Computed values

Fe11Co7Al2 (space group P-4m2, #115) by r2SCAN -> volume 11.4 Å³ per atom
Ti2Si (space group I4/mcm, #140) by r2SCAN -> volume 15.4 Å³ per atom